First-principles data

In the lab, AlP (cubic, F-43m) at ambient pressure shows a density of 2.4 g/cm³ (300 K). At the DFT-r2SCAN level, wurtzite AlP (P63mc) (at 0.5 GPa) shows a lattice constant a of 3.855 Å, a lattice constant c of 6.335 Å, a density of 2.361 g/cm³, a mean distance to the nearest neighbour of 2.363 Å, a shortest distance from Al to its first shell of neighbours of 2.363 Å and a longest distance from Al to its first shell of neighbours of 2.373 Å.

At the DFT-r2SCAN level, Sc₃Pd₂Ni (P4/mmm, No. 123) shows a lattice constant a of 3.231 Å, a lattice constant c of 9.836 Å, a density of 6.572 g/cm³ and a mean distance to the nearest neighbour of 2.795 Å.

According to DFT-r2SCAN, ordered PbSe₀.₈Te₀.₂ (R3̄m, No. 166) has a lattice constant a of 4.419 Å, a lattice constant c of 54.09 Å, a density of 8.059 g/cm³, a mean distance to the nearest neighbour of 3.110 Å, a shortest distance from Pb to its first shell of neighbours of 3.093 Å and a longest distance from Pb to its first shell of neighbours of 3.233 Å.

At the DFT-r2SCAN level, CsBrF₂ (R3̄m, No. 166) (ε_biax = -0.75% in the (0001) plane) shows a lattice constant a of 5.657 Å, a lattice constant c of 10.13 Å, a density of 4.450 g/cm³, a mean distance to the nearest neighbour of 2.251 Å, a shortest distance from Br to its first shell of neighbours of 1.969 Å and a longest distance from Br to its first shell of neighbours of 1.969 Å.

At the DFT-r2SCAN level, PdAl2 (Fm-3m) shows a lattice constant a of 5.903 Å, a density of 5.180 g/cm³ and a mean distance to the nearest neighbour of 2.556 Å.

According to DFT-r2SCAN, Ba₃Ti₂O₇ (Fmm2, No. 42) has a lattice constant a of 5.695 Å, a lattice constant b of 21.24 Å, a lattice constant c of 5.712 Å, a density of 5.957 g/cm³, a mean distance to the nearest neighbour of 2.123 Å and a shortest distance from Ba to its first shell of neighbours of 2.738 Å.

According to DFT-PBEsol, Mg₂CdZnO₄ (R3̄m, No. 166) (ε_[0001] = +2%, uniaxial) has a lattice constant a of 3.057 Å, a lattice constant c of 30.98 Å, a density of 5.769 g/cm³, a mean distance to the nearest neighbour of 2.157 Å, a shortest distance from Mg to its first shell of neighbours of 2.119 Å and a longest distance from Mg to its first shell of neighbours of 2.135 Å.

According to r2SCAN+D3(BJ), ZrPtS₃Te (P3m1, No. 156) (ε_biax = -0.5% in the (0001) plane) has a lattice constant a of 3.700 Å, a lattice constant c of 11.50 Å, a density of 6.212 g/cm³, a mean distance to the nearest neighbour of 2.538 Å, a shortest distance from Pt to its first shell of neighbours of 2.462 Å and a longest distance from Pt to its first shell of neighbours of 2.599 Å.

In experiments on Rb2NbCl6 (Fm-3m), a = 10.046 Å (K2PtCl6 type). According to DFT-r2SCAN, Rb₂NbCl₆ (Fm3̄m, No. 225) has a lattice constant a of 10.07 Å, a density of 3.100 g/cm³ and a mean distance to the nearest neighbour of 2.672 Å.

According to r2SCAN+D3(BJ), VF₂Cl₂ (P2/c, No. 13) (at 4.5 GPa) has a lattice constant a of 4.662 Å, a lattice constant b of 7.222 Å, a lattice constant c of 4.729 Å, a density of 3.348 g/cm³ and a mean distance to the nearest neighbour of 1.970 Å.

At the DFT-HSE06 level, Sr2CN2ClBr (Cm) shows a lattice constant a of 9.783 Å, a lattice constant b of 4.310 Å, a lattice constant c of 7.484 Å, a density of 3.508 g/cm³, a mean distance to the nearest neighbour of 2.152 Å and a β of the conventional cell of 97.26 °.

At the DFT-r2SCAN level, BaSr₂ZrAl₂O₉ (P3̄m1, No. 164) (ε_biax = +0.5% in the (0001) plane) shows a lattice constant a of 5.603 Å, a lattice constant c of 6.830 Å, a density of 5.381 g/cm³, a mean distance to the nearest neighbour of 2.096 Å, a shortest distance from Zr to its first shell of neighbours of 2.078 Å and a longest distance from Zr to its first shell of neighbours of 2.078 Å.

At the DFT-PBEsol level, CeZrPd₂Sb₂ (C2/m, No. 12) (ε_[112̄0] = +1.5%, uniaxial) shows a lattice constant a of 7.845 Å, a lattice constant b of 4.624 Å, a lattice constant c of 7.011 Å, a density of 8.981 g/cm³, a mean distance to the nearest neighbour of 2.796 Å and a shortest distance from Pd to its first shell of neighbours of 2.677 Å.

At the DFT-r2SCAN level, Sc4Ru3In (P4/mmm) shows a lattice constant a of 4.583 Å, a lattice constant c of 6.720 Å, a density of 7.032 g/cm³ and a mean distance to the nearest neighbour of 2.803 Å.

According to DFT-r2SCAN, CaZrPbO₅ (P1̄, No. 2) (ε_[100] = +1.2%, uniaxial) has a lattice constant a of 5.591 Å, a lattice constant b of 6.327 Å, a lattice constant c of 7.593 Å, a density of 6.109 g/cm³, a mean distance to the nearest neighbour of 2.115 Å and a shortest distance from Pb to its first shell of neighbours of 2.078 Å.

According to DFT-r2SCAN, GaAl₃P₂As₂ (Pmm2, No. 25) has a lattice constant a of 3.941 Å, a lattice constant b of 3.941 Å, a lattice constant c of 11.12 Å, a density of 3.484 g/cm³, a mean distance to the nearest neighbour of 2.404 Å and a shortest distance from Al to its first shell of neighbours of 2.380 Å.

According to DFT-HSE06, NaAlPH (P6₃mc, No. 186) has a lattice constant a of 3.854 Å, a lattice constant c of 10.83 Å, a density of 1.954 g/cm³ and a mean distance to the nearest neighbour of 2.023 Å.

According to rVV10, TaTiMoS₆ (P3m1, No. 156) has a lattice constant a of 3.316 Å, a lattice constant c of 18.23 Å, a density of 4.946 g/cm³ and a mean distance to the nearest neighbour of 2.464 Å.

According to DFT-r2SCAN, ScZr₂MgN (P4/mmm, No. 123) (ε_biax = +0.8% in the (001) plane) has a lattice constant a of 4.557 Å, a lattice constant c of 4.460 Å, a density of 4.763 g/cm³, a mean distance to the nearest neighbour of 2.441 Å, a shortest distance from Mg to its first shell of neighbours of 3.188 Å and a longest distance from Mg to its first shell of neighbours of 3.223 Å.

At the DFT-PBEsol level, KO₈ (F222, No. 22) shows a lattice constant a of 7.122 Å, a lattice constant b of 7.200 Å, a lattice constant c of 10.68 Å, a density of 2.027 g/cm³ and a mean distance to the nearest neighbour of 1.396 Å.

At the DFT-r2SCAN level, CaPdO₃ (Cmcm, No. 63) shows a lattice constant a of 3.096 Å, a lattice constant b of 9.829 Å, a lattice constant c of 7.368 Å, a density of 5.763 g/cm³, a mean distance to the nearest neighbour of 2.068 Å and a mean distance from Ca to its 8 nearest neighbours of 2.421 Å.

At the DFT-HSE06 level, Pb₂SnSTeSe (Imm2, No. 44) shows a lattice constant a of 7.574 Å, a lattice constant b of 13.25 Å, a lattice constant c of 4.343 Å, a density of 7.177 g/cm³, a mean distance to the nearest neighbour of 2.963 Å and a β of the conventional cell of 125.0 °.

According to DFT-r2SCAN, BaMgTe₂ (Cm, No. 8) has a lattice constant a of 7.791 Å, a lattice constant b of 4.500 Å, a lattice constant c of 8.218 Å, a density of 5.064 g/cm³, a mean distance to the nearest neighbour of 3.147 Å and a mean distance from Te to its 3 nearest neighbours of 3.052 Å.

When HfO2 (phase not stated) is measured, the density is 10.2 g/cm³. At the DFT-r2SCAN level, HfO2 (Pmn21) shows a lattice constant a of 3.423 Å, a lattice constant b of 5.161 Å, a lattice constant c of 3.785 Å, a density of 10.46 g/cm³ and a mean distance to the nearest neighbour of 2.073 Å.

According to DFT-r2SCAN, Hf₂ZrN (Cmmm, No. 65) (ε_[010] = +1.2%, uniaxial) has a lattice constant a of 4.838 Å, a lattice constant b of 9.189 Å, a lattice constant c of 3.196 Å, a density of 10.80 g/cm³, a mean distance to the nearest neighbour of 2.236 Å and a shortest distance from N to its first shell of neighbours of 2.175 Å.

According to DFT-r2SCAN, In₂Sn (P6₃/mmc, No. 194) (remark: doubtful: the k-mesh, or the interpolation on it, may be too coarse) has a lattice constant a of 5.466 Å and a lattice constant c of 6.244 Å.

According to DFT-r2SCAN, LiTiRhPb (F4̄3m, No. 216) (at 2.5 GPa) has a lattice constant a of 6.317 Å, a density of 9.617 g/cm³, a mean distance to the nearest neighbour of 2.735 Å, a shortest distance from Li to its first shell of neighbours of 2.735 Å, a longest distance from Li to its first shell of neighbours of 2.735 Å and a change in volume of -1.861 %.

According to r2SCAN+D3(BJ), ordered Hf₀.₅Ti₀.₅Se₂ (P2/m, No. 10) has a lattice constant a of 6.113 Å, a lattice constant b of 3.653 Å, a lattice constant c of 6.327 Å, a density of 6.372 g/cm³, a mean distance to the nearest neighbour of 2.585 Å and a β of the conventional cell of 90.04 °.

Measurements on TiF3 (R-3c) find a density of 2.98 g/cm³. At the DFT-r2SCAN level, TiF3 (Pm-3m) shows a lattice constant a of 3.911 Å, a density of 2.910 g/cm³ and a mean distance to the nearest neighbour of 1.956 Å.

According to DFT-r2SCAN, GaAl4N5 (Immm) (at 3 GPa) has a lattice constant a of 2.870 Å, a lattice constant b of 4.060 Å, a lattice constant c of 14.37 Å, a density of 4.913 g/cm³, a mean distance to the nearest neighbour of 2.012 Å and a shortest distance from Ga to its first shell of neighbours of 2.030 Å.

At the DFT-r2SCAN level, WGe5C6 (C222) shows a lattice constant a of 4.604 Å, a lattice constant b of 13.98 Å, a lattice constant c of 4.615 Å, a density of 6.922 g/cm³, a mean distance to the nearest neighbour of 1.999 Å and a shortest distance from Ge to its first shell of neighbours of 1.990 Å.

At the DFT-r2SCAN level, CoNiAgIr (Pmm2, No. 25) shows a lattice constant a of 2.708 Å, a lattice constant b of 4.216 Å, a lattice constant c of 4.798 Å, a density of 12.66 g/cm³, a mean distance to the nearest neighbour of 2.549 Å and a shortest distance from Ni to its first shell of neighbours of 2.475 Å.